Relaxed structures from a DFT study of Se on S's site beside a vacancy of S across the layer in free-standing monolayer 2H-MoS2

They can include metastable forms and reference structures, such as a clean host or a free molecule. Learned potentials proposed many of the starting structures, and made any amorphous part.

A slab (Mo36S70Se, charge -1, net moment 1 μB), relaxed in r2SCAN+rVV10:
107
Lattice="19.0338 0 0 -9.5169 16.4837 0 0 0 19" pbc="T T F"
S 6.32 1.826 7.803
S 9.517 1.825 7.785
S 12.714 1.826 7.804
S 4.734 4.558 7.81
S 7.923 4.571 7.778
S 11.111 4.571 7.778
S 14.3 4.559 7.812
S -3.155 7.296 7.798
S 0 7.277 7.821
S 3.155 7.295 7.797
S 6.335 7.319 7.774
S 9.517 7.326 7.765
S 12.699 7.319 7.774
S -4.756 10.075 7.777
S -1.583 10.059 7.787
S 1.583 10.059 7.786
S 4.756 10.075 7.776
S 7.93 10.086 7.768
S 11.104 10.086 7.768
S -3.179 12.828 7.789
S 0 12.819 7.787
S 3.179 12.828 7.789
S -6.355 12.855 7.793
S 6.356 12.855 7.792
S 9.517 12.86 7.792
S -4.79 15.589 7.83
S -1.595 15.57 7.794
S 1.596 15.57 7.794
S 4.791 15.59 7.829
S 3.09 1.82 7.87
S 15.944 1.823 7.872
S -1.547 4.47 7.889
S 1.545 4.468 7.889
S -7.974 15.677 7.866
S 7.977 15.677 7.866
Mo 7.929 2.743 9.34
Mo 11.104 2.744 9.34
Mo 6.342 5.491 9.338
Mo 9.517 5.494 9.325
Mo 12.691 5.491 9.339
Mo -4.755 8.239 9.333
Mo 4.755 8.239 9.332
Mo 7.93 8.246 9.319
Mo 11.104 8.246 9.319
Mo -6.346 10.999 9.329
Mo -3.171 10.988 9.336
Mo 0 10.985 9.339
Mo 3.172 10.988 9.335
Mo 6.346 10.999 9.328
Mo 9.517 11.001 9.326
Mo -1.586 13.734 9.344
Mo 1.587 13.734 9.343
Mo 0 16.48 9.344
Mo 3.162 0.012 9.424
Mo 6.344 -0.001 9.362
Mo 12.69 -0.001 9.362
Mo 15.873 0.012 9.423
Mo 4.755 2.739 9.383
Mo 14.279 2.739 9.383
Mo 0 5.468 9.415
Mo 3.167 5.481 9.379
Mo 15.867 5.482 9.38
Mo -1.584 8.233 9.353
Mo 1.584 8.233 9.352
Mo -4.76 13.74 9.356
Mo 4.761 13.74 9.355
Mo -7.939 13.759 9.364
Mo 7.939 13.759 9.363
Mo 0.003 0.071 9.476
Mo 1.606 2.702 9.521
Mo 17.427 2.708 9.524
S 6.363 1.831 10.915
S 9.517 1.831 10.895
S 12.67 1.831 10.915
S 4.773 4.586 10.916
S 7.936 4.582 10.887
S 11.097 4.582 10.887
S 14.26 4.587 10.917
S -3.181 7.335 10.907
S 0 7.338 10.924
S 3.18 7.334 10.906
S 6.35 7.332 10.881
S 9.517 7.331 10.873
S 12.684 7.332 10.882
S -4.763 10.074 10.884
S -1.588 10.075 10.895
S 1.588 10.074 10.895
S 4.763 10.074 10.883
S 7.933 10.075 10.876
S 11.101 10.076 10.876
S -6.349 12.816 10.901
S -3.169 12.812 10.899
S 0 12.815 10.896
S 3.17 12.812 10.898
S 6.349 12.816 10.901
S 9.517 12.816 10.899
S -4.74 15.553 10.935
S -1.579 15.561 10.905
S 1.579 15.561 10.904
S 4.741 15.553 10.933
S 3.223 1.833 11.007
S 15.809 1.832 11.008
S -1.605 4.605 10.989
S 1.605 4.601 10.986
S -7.942 15.552 10.974
S 7.943 15.553 10.973
Se -0.001 1.845 11.235

A slab (Mo36S70Se, charge -1, net moment 3 μB), relaxed in r2SCAN+rVV10:
107
Lattice="19.0338 0 0 -9.5169 16.4837 0 0 0 19" pbc="T T F"
S 6.324 1.828 7.838
S 9.517 1.828 7.818
S 12.709 1.828 7.838
S 7.922 4.574 7.817
S 11.111 4.574 7.816
S -3.16 7.31 7.837
S 3.159 7.309 7.837
S 6.337 7.321 7.816
S 9.516 7.326 7.809
S 12.696 7.321 7.816
S -4.757 10.074 7.818
S -1.585 10.065 7.823
S 1.583 10.065 7.823
S 4.756 10.074 7.817
S 7.931 10.083 7.817
S 11.102 10.083 7.817
S -6.352 12.839 7.838
S -3.179 12.826 7.823
S 0 12.82 7.818
S 3.178 12.826 7.823
S 6.352 12.839 7.838
S -1.594 15.57 7.823
S 1.594 15.569 7.823
S 3.103 1.836 7.913
S 15.93 1.835 7.912
S -1.556 4.515 7.912
S 1.555 4.515 7.913
S 4.734 4.564 7.856
S 14.298 4.565 7.854
S -0.001 7.294 7.861
S 9.517 12.848 7.857
S -7.969 15.626 7.913
S -4.785 15.583 7.862
S 4.786 15.583 7.862
S 7.97 15.626 7.915
Mo 4.761 2.737 9.421
Mo 7.931 2.744 9.375
Mo 11.103 2.745 9.375
Mo 14.272 2.738 9.42
Mo -3.167 5.5 9.419
Mo 3.165 5.501 9.42
Mo 6.343 5.494 9.38
Mo 9.516 5.493 9.365
Mo 12.689 5.493 9.379
Mo -4.757 8.242 9.375
Mo -1.587 8.245 9.393
Mo 1.586 8.245 9.393
Mo 4.756 8.243 9.375
Mo 7.929 8.242 9.365
Mo 11.104 8.242 9.365
Mo -6.343 10.99 9.376
Mo -3.17 10.99 9.374
Mo 0 10.99 9.374
Mo 3.169 10.99 9.373
Mo 6.342 10.99 9.375
Mo 9.517 10.99 9.38
Mo -7.921 13.739 9.421
Mo -4.755 13.734 9.394
Mo -1.586 13.735 9.375
Mo 1.585 13.735 9.375
Mo 4.755 13.734 9.393
Mo 7.922 13.738 9.421
Mo -3.169 16.481 9.394
Mo 0 16.48 9.374
Mo 3.169 16.481 9.394
Mo 3.168 0.002 9.454
Mo 15.866 0.003 9.454
Mo -0.001 5.488 9.453
Mo 1.644 2.78 9.558
Mo 17.39 2.779 9.556
Mo 9.518 16.417 9.558
S 9.517 1.829 10.928
S 7.936 4.58 10.926
S 11.097 4.58 10.926
S -3.182 7.347 10.95
S 6.348 7.33 10.926
S 9.516 7.326 10.917
S 12.684 7.33 10.926
S -4.757 10.073 10.928
S -1.586 10.084 10.935
S 1.586 10.084 10.935
S 4.756 10.074 10.927
S 7.929 10.067 10.926
S 11.105 10.067 10.926
S -3.163 12.814 10.936
S 0 12.82 10.929
S 3.162 12.815 10.935
S -1.576 15.562 10.935
S 1.576 15.562 10.935
S 3.237 1.822 11.042
S 6.369 1.828 10.951
S 12.665 1.829 10.95
S 15.796 1.823 11.041
S -1.611 4.639 11.04
S 1.609 4.639 11.041
S 4.773 4.587 10.956
S 14.259 4.588 10.956
S 3.181 7.348 10.951
S 0 7.353 10.964
S -6.33 12.801 10.951
S 6.33 12.801 10.95
S 9.517 12.802 10.956
S -7.889 15.516 11.042
S 7.891 15.517 11.04
S -4.734 15.553 10.966
S 4.734 15.553 10.965
Se -0.001 1.832 11.191

A slab (Mo36S70Se, charge -1, net moment 1 μB), relaxed in HSE06:
107
Lattice="18.902 0 0 -9.451 16.3696 0 0 0 19" pbc="T T F"
S 6.275 1.814 7.818
S 9.45 1.813 7.796
S 12.625 1.814 7.813
S 4.701 4.527 7.826
S 7.867 4.539 7.791
S 11.034 4.54 7.789
S 14.201 4.529 7.822
S -3.135 7.248 7.809
S 0 7.23 7.833
S 3.135 7.246 7.811
S 6.291 7.268 7.787
S 9.451 7.274 7.778
S 12.61 7.269 7.786
S -4.723 10.006 7.79
S -1.573 9.992 7.799
S 1.572 9.991 7.798
S 4.723 10.004 7.788
S 7.875 10.015 7.78
S 11.028 10.015 7.781
S -3.158 12.74 7.802
S -0.001 12.731 7.798
S 3.156 12.739 7.799
S -6.311 12.764 7.807
S 6.312 12.763 7.803
S 9.452 12.767 7.806
S -4.758 15.481 7.844
S -1.586 15.463 7.806
S 1.583 15.462 7.804
S 4.758 15.48 7.838
S 3.071 1.809 7.886
S 15.832 1.809 7.879
S -1.538 4.446 7.898
S 1.54 4.445 7.901
S -7.917 15.562 7.88
S 7.921 15.562 7.877
Mo 7.875 2.725 9.345
Mo 11.027 2.725 9.342
Mo 6.299 5.454 9.344
Mo 9.451 5.456 9.329
Mo 12.603 5.454 9.341
Mo -4.723 8.183 9.337
Mo 4.723 8.183 9.337
Mo 7.875 8.188 9.324
Mo 11.027 8.188 9.324
Mo -6.303 10.921 9.334
Mo -3.15 10.913 9.34
Mo 0 10.91 9.343
Mo 3.15 10.913 9.339
Mo 6.302 10.921 9.332
Mo 9.451 10.922 9.331
Mo -1.576 13.64 9.348
Mo 1.576 13.64 9.346
Mo 0 16.366 9.347
Mo 3.138 0.009 9.43
Mo 6.3 -0.001 9.368
Mo 12.602 -0.001 9.363
Mo 15.764 0.008 9.423
Mo 4.723 2.72 9.39
Mo 14.18 2.72 9.383
Mo -3.146 5.447 9.383
Mo 0 5.435 9.417
Mo 3.146 5.447 9.387
Mo -1.574 8.179 9.357
Mo 1.574 8.179 9.357
Mo -4.728 13.644 9.361
Mo 4.728 13.644 9.357
Mo -7.883 13.66 9.37
Mo 7.883 13.66 9.367
Mo 0.001 0.054 9.486
Mo 1.603 2.695 9.53
Mo 17.301 2.694 9.524
S 6.321 1.818 10.913
S 9.452 1.819 10.89
S 12.583 1.818 10.908
S 11.021 4.55 10.882
S 4.741 4.556 10.914
S 7.882 4.551 10.884
S 14.162 4.554 10.91
S -3.159 7.286 10.903
S 0 7.29 10.919
S 3.159 7.288 10.904
S 6.306 7.281 10.879
S 9.451 7.279 10.87
S 12.596 7.28 10.878
S -4.73 10.004 10.881
S -1.577 10.006 10.892
S 1.577 10.007 10.891
S 4.73 10.006 10.88
S 7.877 10.004 10.873
S 11.024 10.004 10.874
S -6.304 12.725 10.899
S -3.146 12.724 10.896
S 0.001 12.727 10.891
S 3.148 12.725 10.893
S 6.303 12.726 10.896
S 9.45 12.724 10.896
S -4.707 15.445 10.931
S 4.707 15.445 10.925
S -1.567 15.454 10.901
S 1.569 15.454 10.898
S 3.205 1.818 11.008
S 15.697 1.817 11
S -1.594 4.578 10.983
S 1.592 4.581 10.988
S -7.885 15.439 10.974
S 7.883 15.439 10.971
Se -0.001 1.832 11.222

A slab (Mo36S70Se, charge -2, net moment 2 μB), relaxed in r2SCAN+rVV10:
107
Lattice="19.0338 0 0 -9.5169 16.4837 0 0 0 19" pbc="T T F"
S 6.316 1.824 7.795
S 9.518 1.825 7.779
S 12.718 1.824 7.799
S 4.727 4.56 7.807
S 7.921 4.572 7.776
S 11.113 4.572 7.777
S 14.305 4.56 7.811
S -3.153 7.303 7.797
S 0 7.291 7.822
S 3.153 7.303 7.795
S 6.334 7.32 7.776
S 9.517 7.326 7.77
S 12.699 7.32 7.777
S -4.755 10.075 7.779
S -1.583 10.065 7.786
S 1.583 10.065 7.786
S 4.755 10.076 7.779
S 7.93 10.086 7.778
S 11.103 10.086 7.778
S -6.354 12.849 7.798
S -3.177 12.826 7.786
S 0.001 12.819 7.783
S 3.178 12.827 7.787
S 6.354 12.849 7.798
S 9.517 12.858 7.811
S -4.786 15.583 7.821
S -1.593 15.567 7.786
S 1.595 15.568 7.787
S 4.788 15.585 7.825
S 3.07 1.827 7.871
S 15.963 1.83 7.875
S -1.535 4.49 7.875
S 1.532 4.488 7.874
S -7.98 15.658 7.875
S 7.98 15.659 7.877
Mo 7.927 2.741 9.333
Mo 11.106 2.742 9.335
Mo 6.338 5.49 9.336
Mo 9.516 5.491 9.325
Mo 12.694 5.49 9.338
Mo -4.753 8.241 9.335
Mo 4.752 8.24 9.333
Mo 7.928 8.243 9.325
Mo 11.105 8.243 9.325
Mo -6.342 10.994 9.335
Mo -3.169 10.99 9.336
Mo 0 10.989 9.339
Mo 3.169 10.99 9.336
Mo 6.342 10.995 9.335
Mo 9.517 10.997 9.339
Mo -1.584 13.734 9.339
Mo 1.585 13.734 9.34
Mo 0 16.479 9.336
Mo 3.171 0.001 9.415
Mo 15.865 0.004 9.419
Mo 4.748 2.738 9.374
Mo 14.285 2.739 9.379
Mo -3.161 5.49 9.378
Mo -0.001 5.489 9.415
Mo 3.16 5.488 9.374
Mo -1.583 8.243 9.354
Mo 1.583 8.243 9.353
Mo -4.754 13.737 9.354
Mo 4.755 13.738 9.356
Mo 7.929 13.75 9.378
Mo -7.929 13.75 9.378
Mo -3.171 16.478 9.353
Mo 3.172 16.478 9.356
Mo 0.001 0.003 9.519
Mo -1.588 2.748 9.521
Mo 1.585 2.743 9.516
S 6.357 1.829 10.905
S 9.516 1.829 10.887
S 12.675 1.829 10.908
S 4.765 4.582 10.908
S 7.932 4.577 10.883
S 11.1 4.578 10.884
S 14.266 4.583 10.912
S -3.178 7.338 10.907
S 3.178 7.336 10.906
S 6.345 7.327 10.883
S 9.516 7.326 10.877
S 12.688 7.328 10.884
S 0.001 7.352 10.928
S -4.758 10.073 10.887
S -1.586 10.082 10.897
S 1.587 10.081 10.896
S 4.758 10.072 10.887
S 7.929 10.071 10.884
S 11.104 10.072 10.884
S -6.336 12.81 10.907
S -3.164 12.814 10.897
S 0 12.819 10.894
S 3.165 12.814 10.898
S 6.337 12.81 10.908
S 9.517 12.813 10.911
S -4.734 15.553 10.929
S -1.578 15.562 10.897
S 1.578 15.562 10.898
S 4.735 15.553 10.93
S 3.216 1.824 10.988
S 15.817 1.826 10.994
S -1.602 4.621 10.992
S 1.602 4.616 10.987
S -7.902 15.535 10.99
S 7.906 15.535 10.991
Se 0 1.833 11.23

A slab (Mo36S70Se, charge -2), relaxed in r2SCAN+rVV10:
107
Lattice="19.0338 0 0 -9.5169 16.4837 0 0 0 19" pbc="T T F"
S 6.317 1.828 7.801
S 9.515 1.822 7.774
S 12.712 1.814 7.788
S 15.939 1.776 7.835
S 14.314 4.547 7.786
S 4.738 4.564 7.822
S 7.924 4.573 7.771
S 11.116 4.566 7.76
S -3.14 7.284 7.779
S 0.009 7.268 7.818
S 3.157 7.298 7.799
S 6.337 7.322 7.771
S 9.52 7.328 7.751
S 12.706 7.317 7.753
S -4.754 10.076 7.758
S -1.582 10.055 7.774
S 1.581 10.054 7.783
S 4.751 10.075 7.772
S 7.927 10.092 7.757
S 11.104 10.094 7.752
S -3.183 12.831 7.775
S -0.005 12.816 7.778
S 3.168 12.822 7.784
S -6.362 12.871 7.778
S 6.342 12.853 7.786
S 9.511 12.875 7.781
S -4.798 15.602 7.821
S -1.602 15.571 7.785
S 1.586 15.563 7.786
S 4.768 15.575 7.822
S 7.923 15.674 7.834
S 3.077 1.857 7.892
S -1.512 4.428 7.888
S 1.565 4.466 7.9
S -8.013 15.716 7.882
Mo 7.935 2.744 9.332
Mo 11.108 2.74 9.324
Mo 6.352 5.498 9.339
Mo 9.526 5.495 9.31
Mo 12.702 5.485 9.314
Mo -4.746 8.233 9.311
Mo -1.578 8.228 9.34
Mo 4.758 8.245 9.331
Mo 11.111 8.248 9.299
Mo 7.936 8.251 9.308
Mo -6.346 11.006 9.31
Mo -3.173 10.987 9.319
Mo -0.004 10.982 9.331
Mo 3.166 10.986 9.332
Mo 6.342 10.999 9.321
Mo 9.516 11.01 9.311
Mo -4.763 13.748 9.342
Mo -1.591 13.733 9.333
Mo 1.577 13.729 9.338
Mo -0.005 16.478 9.335
Mo 3.176 0.035 9.422
Mo 4.766 2.747 9.394
Mo 14.283 2.728 9.36
Mo -3.153 5.461 9.357
Mo 0.028 5.47 9.417
Mo 3.177 5.494 9.393
Mo 1.583 8.234 9.354
Mo 4.745 13.734 9.353
Mo -7.948 13.775 9.353
Mo 7.923 13.759 9.355
Mo -3.176 16.482 9.357
Mo 3.162 16.473 9.355
Mo 6.321 16.475 9.424
Mo 18.922 0.093 9.465
Mo 17.442 2.605 9.481
Mo 1.629 2.75 9.58
S 6.375 1.832 10.914
S 9.522 1.831 10.883
S 12.674 1.83 10.899
S 4.791 4.596 10.927
S 7.951 4.585 10.878
S 11.11 4.582 10.867
S 14.274 4.577 10.889
S -3.174 7.315 10.885
S -0.003 7.337 10.925
S 3.188 7.348 10.912
S 6.36 7.341 10.877
S 9.528 7.334 10.856
S 12.693 7.327 10.857
S -4.764 10.071 10.862
S -1.595 10.07 10.882
S 1.581 10.076 10.893
S 4.763 10.078 10.88
S 7.938 10.082 10.864
S 11.104 10.08 10.855
S -6.356 12.827 10.884
S -3.176 12.811 10.883
S -0.01 12.812 10.888
S 3.157 12.807 10.896
S 6.341 12.814 10.895
S 9.515 12.826 10.885
S 4.714 15.541 10.94
S -7.96 15.579 10.948
S -4.744 15.555 10.931
S -1.583 15.558 10.896
S 1.568 15.558 10.898
S 3.249 1.83 11.019
S 15.81 1.83 10.991
S -1.593 4.553 10.952
S 1.621 4.633 11.01
S 7.915 15.537 10.979
Se 0.008 1.842 11.249

A slab (Mo36S70Se, charge +1, net moment 1 μB), relaxed in rev-vdW-DF2:
107
Lattice="19.0201 0 0 -9.5101 16.4719 0 0 0 19" pbc="T T F"
S 6.317 1.824 7.797
S 9.51 1.825 7.782
S 12.704 1.824 7.798
S 4.735 4.564 7.797
S 7.919 4.569 7.772
S 11.102 4.569 7.772
S 14.285 4.564 7.798
S -3.153 7.304 7.797
S 0 7.275 7.824
S 3.153 7.304 7.797
S 6.332 7.318 7.772
S 9.51 7.321 7.766
S 12.689 7.318 7.772
S -4.75 10.069 7.782
S -1.581 10.057 7.797
S 1.581 10.057 7.797
S 4.75 10.069 7.782
S 7.923 10.075 7.772
S 11.097 10.075 7.772
S -6.347 12.835 7.797
S -3.176 12.82 7.797
S 0 12.812 7.798
S 3.176 12.82 7.797
S 6.346 12.835 7.797
S 9.51 12.835 7.797
S -4.795 15.579 7.824
S -1.595 15.558 7.797
S 1.595 15.558 7.798
S 4.795 15.58 7.825
S 3.075 1.829 7.865
S 15.946 1.829 7.865
S -1.537 4.493 7.865
S 1.536 4.493 7.864
S -7.972 15.64 7.865
S 7.972 15.64 7.865
Mo 7.922 2.746 9.346
Mo 11.099 2.746 9.346
Mo 6.337 5.489 9.342
Mo 9.51 5.489 9.333
Mo 12.684 5.489 9.343
Mo -4.754 8.233 9.346
Mo 4.754 8.233 9.346
Mo 7.924 8.237 9.333
Mo 11.096 8.237 9.333
Mo -6.342 10.984 9.346
Mo 6.342 10.984 9.346
Mo 9.51 10.985 9.343
Mo 3.139 0.018 9.426
Mo 6.331 0.003 9.37
Mo 9.51 0.001 9.357
Mo 12.689 0.003 9.371
Mo 15.881 0.018 9.427
Mo 4.743 2.744 9.373
Mo 14.277 2.744 9.374
Mo -3.163 5.481 9.374
Mo 0 5.455 9.426
Mo 3.163 5.481 9.373
Mo -1.583 8.226 9.37
Mo 1.583 8.226 9.37
Mo -3.171 10.981 9.357
Mo 0 10.979 9.364
Mo 3.171 10.981 9.357
Mo -7.93 13.738 9.374
Mo -4.763 13.733 9.37
Mo -1.587 13.728 9.364
Mo 1.587 13.728 9.364
Mo 4.763 13.733 9.37
Mo 7.93 13.738 9.374
Mo 0 0.032 9.482
Mo -1.557 2.729 9.482
Mo 1.557 2.729 9.482
S 6.346 1.839 10.927
S 9.51 1.837 10.914
S 12.674 1.839 10.927
S 4.767 4.582 10.927
S 7.929 4.581 10.906
S 11.091 4.581 10.906
S 14.253 4.583 10.928
S -3.18 7.322 10.927
S 0 7.325 10.95
S 3.18 7.321 10.926
S 6.346 7.321 10.906
S 9.51 7.321 10.897
S 12.674 7.322 10.906
S -4.761 10.063 10.914
S -1.589 10.066 10.928
S 1.589 10.066 10.928
S 4.761 10.062 10.914
S 7.928 10.06 10.906
S 11.092 10.06 10.906
S -6.345 12.802 10.927
S -3.172 12.808 10.928
S 0 12.811 10.929
S 3.172 12.808 10.928
S 6.345 12.802 10.927
S 9.51 12.797 10.927
S -4.751 15.555 10.95
S -1.584 15.56 10.928
S 1.583 15.56 10.928
S 3.186 1.855 10.998
S 15.834 1.855 10.998
S -1.614 4.577 10.998
S 1.614 4.577 10.998
S -7.938 15.531 10.998
S 7.938 15.531 10.999
S 4.751 15.555 10.95
Se 0 1.83 11.234

A slab (Mo36S70Se), relaxed in rev-vdW-DF2:
107
Lattice="19.0201 0 0 -9.5101 16.4719 0 0 0 19" pbc="T T F"
S 6.312 1.826 7.785
S 9.511 1.826 7.771
S 12.71 1.827 7.787
S 4.733 4.562 7.785
S 7.918 4.569 7.762
S 11.103 4.569 7.762
S 14.288 4.562 7.786
S -3.153 7.297 7.785
S 0 7.271 7.816
S 3.153 7.297 7.784
S 6.332 7.317 7.762
S 9.51 7.321 7.754
S 12.688 7.316 7.762
S -4.752 10.068 7.77
S -1.582 10.053 7.783
S 1.582 10.054 7.783
S 4.752 10.068 7.771
S 7.924 10.077 7.763
S 11.096 10.076 7.762
S -6.353 12.839 7.786
S -3.179 12.82 7.784
S 0.001 12.811 7.782
S 3.18 12.82 7.785
S 6.352 12.839 7.787
S 9.51 12.839 7.788
S -4.797 15.581 7.817
S -1.596 15.56 7.784
S 1.598 15.56 7.785
S 4.799 15.582 7.82
S 3.068 1.828 7.857
S 15.953 1.828 7.858
S -1.533 4.487 7.858
S 1.532 4.486 7.858
S -7.975 15.647 7.859
S 7.976 15.647 7.861
Mo 9.511 0.001 9.344
Mo 7.92 2.744 9.336
Mo 11.101 2.744 9.337
Mo 6.336 5.488 9.334
Mo 9.51 5.49 9.323
Mo 12.684 5.488 9.335
Mo -4.752 8.231 9.335
Mo 4.752 8.231 9.335
Mo 7.924 8.237 9.323
Mo 11.096 8.236 9.323
Mo -6.342 10.986 9.336
Mo -3.171 10.98 9.343
Mo 0 10.977 9.348
Mo 3.171 10.98 9.344
Mo 6.342 10.986 9.337
Mo 9.51 10.986 9.335
Mo -1.588 13.727 9.349
Mo 1.588 13.728 9.349
Mo 3.141 0.017 9.421
Mo 6.331 0.004 9.36
Mo 12.69 0.004 9.361
Mo 15.881 0.018 9.424
Mo 4.74 2.746 9.369
Mo 14.281 2.746 9.371
Mo -3.163 5.476 9.369
Mo 0 5.455 9.42
Mo 3.163 5.476 9.368
Mo -1.584 8.225 9.358
Mo 1.585 8.225 9.358
Mo -7.933 13.741 9.371
Mo -4.763 13.732 9.36
Mo 4.764 13.732 9.361
Mo 7.934 13.74 9.371
Mo 0.001 0.046 9.486
Mo -1.546 2.723 9.485
Mo 1.546 2.721 9.483
S 6.346 1.838 10.92
S 9.51 1.835 10.904
S 12.674 1.837 10.921
S 4.767 4.582 10.92
S 7.929 4.579 10.896
S 11.091 4.579 10.897
S 14.253 4.583 10.922
S -3.18 7.322 10.919
S 0 7.329 10.941
S 3.179 7.322 10.919
S 6.345 7.322 10.896
S 9.51 7.321 10.889
S 12.675 7.322 10.896
S -4.76 10.063 10.903
S -1.588 10.066 10.915
S 1.588 10.066 10.915
S 4.76 10.063 10.903
S 7.926 10.061 10.897
S 11.094 10.061 10.897
S -6.343 12.802 10.921
S -3.17 12.807 10.916
S 0 12.81 10.914
S 3.171 12.807 10.917
S 6.343 12.802 10.922
S 9.51 12.798 10.922
S -4.747 15.552 10.943
S -1.582 15.558 10.916
S 1.582 15.558 10.917
S 4.748 15.552 10.944
S 3.185 1.854 10.992
S 15.836 1.854 10.994
S -1.612 4.577 10.992
S 1.613 4.576 10.99
S -7.937 15.533 10.994
S 7.939 15.533 10.993
Se 0 1.831 11.246

A slab (Mo36S70Se, charge -1, net moment 1 μB), relaxed in rev-vdW-DF2:
107
Lattice="19.0201 0 0 -9.5101 16.4719 0 0 0 19" pbc="T T F"
S 9.51 7.322 7.749
S 6.316 1.824 7.788
S 9.51 1.824 7.77
S 12.705 1.825 7.788
S 4.731 4.555 7.794
S 7.917 4.568 7.762
S 11.103 4.568 7.763
S 14.289 4.556 7.796
S -3.152 7.29 7.783
S 0 7.267 7.809
S 3.152 7.29 7.782
S 6.33 7.315 7.758
S 12.69 7.315 7.759
S -4.751 10.068 7.762
S -1.582 10.051 7.774
S 1.582 10.051 7.774
S 4.751 10.068 7.762
S 7.924 10.081 7.752
S 11.097 10.081 7.753
S -6.349 12.847 7.777
S -3.175 12.819 7.776
S 0 12.81 7.774
S 3.176 12.819 7.775
S 6.35 12.847 7.776
S 9.51 12.853 7.775
S -4.787 15.58 7.815
S -1.594 15.558 7.781
S 1.594 15.558 7.781
S 4.788 15.58 7.815
S -7.966 15.669 7.848
S 7.969 15.669 7.849
S 3.086 1.819 7.852
S 15.934 1.822 7.854
S -1.545 4.463 7.874
S 1.544 4.461 7.873
Mo 7.924 2.742 9.337
Mo 11.096 2.742 9.337
Mo 6.338 5.488 9.334
Mo 9.51 5.491 9.321
Mo 12.682 5.488 9.335
Mo -4.751 8.234 9.33
Mo 4.751 8.233 9.329
Mo 7.924 8.241 9.315
Mo 11.096 8.241 9.315
Mo -6.341 10.992 9.325
Mo -3.169 10.98 9.334
Mo 0 10.976 9.339
Mo 3.169 10.98 9.333
Mo 6.341 10.992 9.325
Mo 9.51 10.995 9.321
Mo -1.585 13.724 9.343
Mo 1.585 13.724 9.343
Mo 0 16.469 9.342
Mo 3.161 0.015 9.422
Mo 6.339 -0.001 9.36
Mo 12.681 0 9.36
Mo 15.86 0.016 9.421
Mo 4.751 2.738 9.378
Mo 14.268 2.738 9.379
Mo 0 5.459 9.414
Mo 3.164 5.476 9.375
Mo 15.855 5.477 9.376
Mo -1.583 8.226 9.352
Mo 1.583 8.226 9.351
Mo -4.756 13.731 9.353
Mo 4.757 13.731 9.352
Mo -7.932 13.752 9.358
Mo 7.933 13.752 9.358
Mo 0.003 0.08 9.466
Mo 1.6 2.693 9.513
Mo 17.419 2.699 9.516
S 6.359 1.831 10.924
S 9.51 1.831 10.904
S 12.661 1.831 10.924
S 4.77 4.583 10.924
S 7.93 4.58 10.895
S 11.089 4.58 10.895
S 14.25 4.584 10.925
S -3.179 7.328 10.916
S 0 7.328 10.934
S 3.178 7.326 10.916
S 6.345 7.327 10.89
S 9.51 7.327 10.881
S 12.674 7.328 10.89
S -4.76 10.068 10.893
S -1.587 10.066 10.906
S 1.588 10.066 10.906
S 4.76 10.067 10.892
S 7.927 10.07 10.884
S 11.093 10.07 10.884
S -6.345 12.809 10.91
S -3.167 12.803 10.909
S 0 12.805 10.907
S 3.168 12.803 10.908
S 6.345 12.809 10.909
S 9.51 12.81 10.906
S -4.737 15.543 10.945
S 4.738 15.543 10.943
S -1.578 15.551 10.915
S 1.578 15.551 10.915
S 3.219 1.836 11.014
S 15.8 1.835 11.015
S -1.606 4.593 10.995
S 1.606 4.59 10.992
S -7.939 15.544 10.979
S 7.94 15.544 10.978
Se -0.001 1.843 11.251
